Computed values

* ReO3-type tungstia, gallium on the tungsten site, substitution level 1/8: MS0 (remark: doubtful) net μ<sub>spin</sub> per cell 3 μB, maximum site-projected spin moment 0.266 μB
* MoMnF<sub>5</sub> (C2/c, No. 15), neutral fluorine-site vacancy (site 2 of 3), supercell of 28 atoms: MGGAC net μ<sub>spin</sub> per cell 7.029 μB, maximum site-projected spin moment 4.632 μB
* Ga<sub>7</sub>P<sub>3</sub>As<sub>2</sub>Sb<sub>2</sub> (Cm, No. 8), neutral gallium-site vacancy (next to 4 Sb), supercell of 42 atoms: HSE06 (remark: doubtful) net μ<sub>spin</sub> per cell 0.500 μB, maximum site-projected spin moment 0.081 μB
* H<sub>2</sub>InAsO<sub>5</sub> (P-1, No. 2), silicon on the arsenic site, substitution level 1/4: TASK net μ<sub>spin</sub> per cell 1 μB, maximum site-projected spin moment 0.635 μB
* CoMnO3 (R-3), neutral Mn interstitial, 40-atom cell: r²SCAN+rVV10 net μ<sub>spin</sub> per cell 5 μB, maximum site-projected spin moment 3.476 μB
* CsVP2S7 (C2), Sb substituting for P, 1 in 6: r2SCAN net μ<sub>spin</sub> per cell 4 μB, maximum site-projected spin moment 1.800 μB
* zircon (ZrSiO<sub>4</sub>), boron on the silicon site, substitution level 1/8: PBEsol net μ<sub>spin</sub> per cell 1 μB, maximum site-projected spin moment 0.159 μB
* CsTlBr<sub>2</sub> (R-3m, No. 166), tellurium on the bromine site, substitution level 1/14: r2SCAN net μ<sub>spin</sub> per cell 1 μB, maximum site-projected spin moment 0.540 μB
* Mg<sub>2</sub>CdZnO<sub>4</sub> (P4/mmm, No. 123), neutral magnesium-site vacancy (site 2 of 2), supercell of 32 atoms: B1WC (remark: doubtful) net μ<sub>spin</sub> per cell 0.500 μB, maximum site-projected spin moment 0.071 μB
* Cs<sub>2</sub>LiMnH<sub>6</sub> (P-3, No. 147), neutral helium interstitial defect, supercell of 30 atoms: EV93 net μ<sub>spin</sub> per cell 6 μB, maximum site-projected spin moment 2.049 μB
* Ba<sub>4</sub>P<sub>2</sub>S (I4<sub>1</sub>/amd, No. 141), neutral fluorine interstitial defect, supercell of 28 atoms: MVS net μ<sub>spin</sub> per cell 0.972 μB
* silver sulfoiodide (R3, No. 146), tellurium on the iodine site, substitution level 1/9: r²SCAN+D3(BJ)-ATM net μ<sub>spin</sub> per cell 1 μB, maximum site-projected spin moment 0.195 μB
* Sc<sub>2</sub>BiSbTe<sub>6</sub> (P1, No. 1), titanium on the scandium site (site 2 of 2), substitution level 1/6: rVV10 net μ<sub>spin</sub> per cell 1 μB, maximum site-projected spin moment 0.817 μB
* Y<sub>6</sub>RuI<sub>10</sub> (P-1, No. 2), neutral antisite ruthenium on the iodine sublattice (site 2 of 5), supercell of 34 atoms: rMS-RPBEl net μ<sub>spin</sub> per cell 0.973 μB, maximum site-projected spin moment 0.111 μB
* Co2FeAl (Fm-3m), Sn substituting for Al, 1 in 8: r²SCAN+rVV10 net μ<sub>spin</sub> per cell 41.05 μB, maximum site-projected spin moment 2.991 μB
* gahnite (zinc aluminate), selenium on the aluminum site, substitution level 1/16: r²SCAN+rVV10 net μ<sub>spin</sub> per cell 1 μB, maximum site-projected spin moment 0.375 μB